Simulation summary

We ran HSE12s on tetragonal ScZr2Zn3 [P4/mmm, no. 123] and found that its calculated band gap is 0.00 eV.
We ran GAM on a 2D slab of monoclinic InSbSe [Pm, no. 6] (4-layer stack) (remark: doubtful) and found that its electron affinity is 3.59 eV.
When the point defect Ga_{Al} in trigonal Sc3CoAl3Sn2 [P31m, no. 157] (1 of 9 replaced) is calculated with PBEsol, the density of states within about 0.4 eV of the Fermi level is 0.450 states/eV per atom.
When Ti substituting for Nb in NbVSb4 [Cm] (1 in 6) is calculated with r2SCAN+SOC (remark: doubtful: it includes the strain energy of another functional's geometry), the substitution energy is -0.21 eV.